InAl2Sb3 in C2, (100) surface, 6.7 Å film by HSE06 => conduction band minimum below the vacuum level 4.5 eV
TaCo2Cu in #225, Mn_Ta defect, 1 in 8 by MACE-MPA-0 (machine-learned potential) => substitutional energy 1.1 eV
Sc2PdCu in Fm-3m, neutral Sc vacancy, 32-atom cell by MS-PBEl => near-Fermi-level density of states (DOS, window half-width ≈ 0.4 eV) 0.662 states/eV per atom
Ti2NbSn in #131 by r2SCAN+SOC => near-Fermi-level density of states (DOS, window half-width ≈ 0.4 eV) 1.319 states/eV per atom
TaMo2Se6 in Cm by vdW-DF2 => near-Fermi-level density of states (DOS, window half-width ≈ 0.4 eV) 0.391 states/eV per atom
(100) CaTl2I4 surface in #12, 6.5 Å film by HSE06 => E_vac − E_VBM 6.3 eV
Pt5SSe9 in P3m1 by LDA => near-Fermi-level density of states (DOS, window half-width ≈ 0.4 eV) 0.258 states/eV per atom
K3BP2 in C2/c, (110) surface, 12.3 Å film by r2SCAN+D3(BJ) => E_vac − E_VBM 2.9 eV
Sr2SbSnAs in #2, neutral v_Sn defect, 30-atom cell by r2SCAN+SOC => theoretical largest spacing between adjacent energy levels near the Fermi level 0.461 eV, theoretical HOMO-LUMO energy gap ΔEHL 0.461 eV
(10-11) Co7Ni2 surface in #162, 9.4 Å film by r2SCAN => average nearest-neighbor distance 2.406 Å, film thickness (nucleus to nucleus) 8.241 Å, shortest interatomic distance 2.363 Å
(010) LaYPd2In4 surface in #38, 6.8 Å film by r2SCAN+D3(BJ)-ATM => work function Φ 3.8 eV
MoTlOCl4 in #5, ultrathin sheet, 1 layer by r2SCAN+rVV10 => formation energy from the elements -1.4 eV/atom
Ti2IrPdCu2Al2 in #115 by SG4 => near-Fermi-level density of states (DOS, window half-width ≈ 0.4 eV) 0.550 states/eV per atom
In3Ga4Sb7 in P1, neutral In vacancy (site 2 of 3), 28-atom cell, from the pure elements by r2SCAN => ΔEf 2.5 eV
(010) LaCO surface in #12, 7.9 Å film by r2SCAN => average nearest-neighbor distance 1.941 Å, film thickness (nucleus to nucleus) 6.113 Å, shortest interatomic distance 1.252 Å
InGa5AlP7 in Imm2, neutral Ga vacancy (site 1 of 5), 28-atom cell, from the pure elements by HSE06 (remark: doubtful: it includes the strain energy of another functional's geometry) => ΔEf 5.4 eV
LaYPdCu in #216, Li_Cu defect, 1 in 8 by PBEsol => near-Fermi-level density of states (DOS, window half-width ≈ 0.4 eV) 0.792 states/eV per atom
wadsleyite (Mg2SiO4) in Imma, Mn substituting for Si, 1 in 8 by HSE06 => unit-cell edge length a 5.709 Å, b-axis lattice constant 11.54 Å, unit-cell parameter c 8.249 Å, average distance from the dopant site to its 4 nearest neighbors 1.778 Å, change in cell volume per atom 1.025 %
Hg2NBr in #194, Te_Br defect (6-fold site), 1 in 8 by HSE06 (remark: doubtful) => net spin magnetization integrated over the cell 0.500 μB, maximum atom-resolved spin moment 0.232 μB
K2IrO4 in #12 by PBEsol => magnetization M 0.1 μB/atom
ordered AgCl0.5Br0.5 in #122, S_Cl defect, 1 in 8 by r2SCAN => substitutional energy 1.4 eV
Ba2SrPd9 in #12 by PBEsol (remark: doubtful: it relaxed to a cell whose proportions differ from the given one's by over 8%) => near-Fermi-level density of states (DOS, window half-width ≈ 0.4 eV) 0.661 states/eV per atom
MgFe3C in #221 by r2SCAN => near-Fermi-level density of states (DOS, window half-width ≈ 0.4 eV) 0.810 states/eV per atom, near-EF spin polarization -59.17 %, maximum atom-resolved spin moment 2.506 μB
(11-20) FeIr2Pd surface in #166, 8.1 Å film by PBEsol => near-Fermi-level density of states (DOS, window half-width ≈ 0.2 eV) 1.215 states/eV per atom, near-EF spin polarization 2.88 %, maximum atom-resolved spin moment 2.829 μB
(110) GeSiC surface in #109, 14.2 Å film by r2SCAN+SOC (remark: doubtful: it includes the strain energy of another functional's geometry) => surface energy per unit area 1.4 J/m^2
(11-20) TlGeSbBr6 surface in #149, 7.1 Å film by PBEsol => surface energy per unit area 0.1 J/m^2
(110) Y3ScIn4 surface in #123, 12.9 Å film by r2SCAN+rVV10 => work function Φ 3.8 eV
Ag2ZnSnSTe3 in #8, As_Te defect (site 2 of 2), 1 in 12 by HSE06 => theoretical HOMO-LUMO energy gap ΔEHL 0.000 eV
diamond-cubic Ge, Rh_Ge defect, 1 in 32 by SCAN => theoretical HOMO-LUMO energy gap ΔEHL 0.000 eV
BaCaCuO3 in C2/m by PBEsol => near-Fermi-level density of states (DOS, window half-width ≈ 0.4 eV) 0.126 states/eV per atom, G_VRH 51.69 GPa, polycrystalline Young's modulus (Hill) 133.0 GPa, Poisson's ratio νH in the Hill approximation 0.287, longitudinal sound velocity vl (polycrystalline) 5.554 km/s, transverse wave speed cT in a polycrystalline solid 3.037 km/s
CsVS2O8 in #147, neutral Va_O defect (4-fold site), 36-atom cell by HISS => theoretical HOMO-LUMO energy gap ΔEHL 4.563 eV, net spin magnetization integrated over the cell 6 μB, maximum atom-resolved spin moment 1.658 μB
ordered Mg0.5Cd0.5Te in #8 by GLLB-SC => reciprocal of the direction-averaged inverse hole effective mass 0.363 m0